DFT results

[rev-vdW-DF2] bare m-HfO2(-111), band of the antisymmetric C-H stretch of CH3 bonded to N (the 3rd highest in wavenumber of 3 such; 2 modes per cell) at the reacting site after the step SiMe2(NMe2)2 → SiMe2(NMe2)* + NMe2*, 1.3 nm² cell (remark: such values missed their lab check in r2SCAN+rVV10; the product may have lower forms): harmonic wavenumber (intensity-weighted mean) = 2843 cm-1
[HSE06-D3(BJ)//r2SCAN+rVV10] α-cristobalite SiO2(101) with 4.9 single silanols per nm², reaction O-AlMe2* + H2 → O-AlHMe* + CH4 (co-reactant's ligand exchange; following O-H* + AlMe3 → O-AlMe2* + CH4; the grafted Al is bonded to one O and one OH of the surface), 1.63 nm² cell: lowest unoccupied level of the slab (after the step, with any gaseous product gone, relative to vacuum) = -1.38 eV
[RPBE//rev-vdW-DF2] formation of solid tungsten from WBr5(g) and 5/4 SiH4(g) with release of 5/4 SiBr4(g) and 5/2 H2(g) (remark: this method missed its lab check, putting depositions too far uphill): electronic reaction energy = -2.53 eV, reaction free energy with each gas at 1 bar (200 °C) = -3.25 eV, reaction free energy with each gas at 1 bar (300 °C) = -3.38 eV, reaction free energy with each gas at 1 bar (400 °C) = -3.52 eV
[LAK on r2SCAN geometries] amorphous gallium zinc oxide with an atomic Ga:Zn ratio of 1:1, O atom (bonded to 2 Ga and 2 Zn; 2.48 Å from the defect) at an O vacancy (charge 0; the missing O was bonded to 2 Ga and 1 Zn; nearest metals Ga at 1.2 Å, Ga at 1.7 Å, Zn at 2.7 Å, Ga at 3.1 Å and Zn at 3.3 Å) (remark: such values missed their lab check; a learned potential made the glass): quadrupole coupling C_Q of ¹⁷O = -2.90 MHz
[DD-PBE0 on HSE06 geometries] monoclinic ZrO2, bismuth substituting for zirconium, charge 0, spin 1/2, about C1 symmetry, nucleus: Zr with 7 O at 2.05 to 2.28 Å, 3.95 Å from the atom with the most spin (remark: this charge is never the stable one; the isotropic part is numerically unsure by about 3 MHz; the isotropic part lacks core polarization): isotropic ⁹¹Zr hyperfine coupling a = -4.13 MHz
[HSE06 ΔSCF on r2SCAN geometries] amorphous gallium zinc oxide with an atomic Ga:Zn ratio of 1:2, defect-free, quenched sample 4 (remark: such values missed their lab check; a learned potential made the glass): change in the mean binding-energy difference O 1s less Ga 2p (relative to crystalline β-Ga2O3) = -0.04 eV, change in the mean binding-energy difference O 1s less Zn 2p (relative to crystalline ZnO) = -0.27 eV
[DD-r2SCAN] As1 Ga1, lithium-gallium pair (Li_i–Ga_As), in its lowest form at each charge: relaxation volume (charge -1, Fermi level at the valence band top) = 11.0 Å³, relaxation volume (charge -1, Fermi level at the conduction band bottom) = -7.2 Å³, slope of the formation energy with tensile biaxial strain in the (001) plane (charge -1, Fermi level at the valence band top) = -59 meV/%, slope of the formation energy with tensile strain under uniaxial stress along [110] (charge -1, Fermi level at the valence band top, minimum over orientations) = -35 meV/%, slope of the formation energy with tensile strain under uniaxial stress along [110] (charge -1, Fermi level at the valence band top, maximum over orientations) = -23 meV/%
[HSE06-D3(BJ)//r2SCAN+rVV10] (10-10) surface of AlN with one NH2 group on each outermost aluminum atom and one hydrogen atom on each outermost nitrogen atom, reaction N-H* + N-Ti(NH2)3* → (N)2Ti(NH2)2* + NH3 (condensation; following N-H* + TiCl4 → N-TiCl3* + HCl and then N-TiCl3* + NH3 → N-TiCl2(NH2)* + HCl and then N-TiCl2(NH2)* + NH3 → N-TiCl(NH2)2* + HCl and then N-TiCl(NH2)2* + NH3 → N-Ti(NH2)3* + HCl; the grafted Ti is bonded to one NH and one NH2 of the surface), 0.93 nm² cell (remark: not checked against measurements): reaction energy (to the separated products) = 0.72 eV, reaction energy (to the separated products, at the best site found) = -0.29 eV, reaction energy (to the adsorbed products, before desorption) = -0.10 eV, desorption energy of the gaseous product = 0.82 eV
[HSE06] cubic BN, hydrogen-carbon pair (H_i–C_N), charge -1, spin 1/2, about Cs symmetry, nucleus: B with 1 H at 1.39 Å, 2 N at 1.51 Å and 1 C at 1.52 Å, with the most spin (remark: this charge is never the stable one; in a test radical the isotropic part was over 25% off the all-electron value): principal ¹¹B hyperfine value (smallest in size) = 22.8 MHz, principal ¹¹B hyperfine value (middle in size) = 22.9 MHz, principal ¹¹B hyperfine value (largest in size) = 133 MHz, core-polarization part of the isotropic ¹¹B hyperfine coupling = -54.0 MHz
[PBEsol ΔSCF on r2SCAN+rVV10 geometries] Si(100)-2×1 surface saturated with H–Si–Si–OH dimers, all oriented the same way within a row, C atom (in a molecule with no bond to the surface; bonded to H, O and C) of intact adsorbed benzaldehyde, coverage 0.85 per nm² (remark: its lab check passed, but had no case like this; the surface is metastable, as it has a lower form; at best metastable, as a reacted form is lower; less sure, as electrons probably drifted into a level that the hole pulls down; a charge-transfer final state, so the main line may lie higher): core-level C 1s binding energy (from the vacuum level of the adsorbate-free surface, calibrated to one measured line) = 291.14 eV
[r2SCAN ΔSCF on r2SCAN+rVV10 geometries] bare TiN (100) substrate, C atom (in C2H5; bonded to 2 H and C, and to Ti of the surface) of the adsorbed product of the step AlEt3 → AlEt2* + Et*, coverage 0.86 per nm² (remark: not checked against measurements; the product may have lower forms): core-level C 1s binding-energy shift (relative to C bonded to 3 H and C in gaseous AlEt3, after adding the adsorbate-free surface's work function) = -4.32 eV, initial-state part of the C 1s shift (relative to C bonded to 3 H and C in gaseous AlEt3, after adding the adsorbate-free surface's work function) = -1.46 eV, final-state (screening) part of the C 1s shift (relative to C bonded to 3 H and C in gaseous AlEt3, after adding the adsorbate-free surface's work function) = -2.86 eV
[HSE06 on r2SCAN geometries] InP in F-43m, Ni on In's site at the perfect screw dislocation, Burgers vector 1/2⟨110⟩, line along ⟨110⟩, core structure: glide set, reconstructed with a double period, one defect per 16.7 Å of line (remark: the same calculation in r2SCAN missed its lab check in Si): binding energy to the dislocation (positive if they attract, Fermi level at mid-gap, charge 0 at the core and -1 in the bulk) = 0.79 eV, binding energy to the dislocation (positive if they attract, charge 0) = 1.24 eV, binding energy to the dislocation (positive if they attract, charge -1) = 0.16 eV